With HSE06 hybrid DFT, we obtain for the (010) facet of marcasite iron(II) disulfide (slab thickness = 13.5 Å) (remark: doubtful) an E_vac − E_CBM of 4.44 eV.
With PBE+D3, we obtain for a two-dimensional (2D) nanosheet of aluminum gallium chloride (AlGaCl6) an E_vac − E_CBM of 3.84 eV.
Calculations on a two-dimensional (2D) nanosheet of Janus SnSSe (P3m1) (2-layer slab) with HSE06@PBE (remark: doubtful) yield an E_vac − E_CBM of 5.38 eV.
Calculations on a two-dimensional (2D) nanosheet of gallium(II) sulfide (R-3m) (2-layer slab) with PBE+D3(BJ) yield an E_vac − E_CBM of 3.96 eV.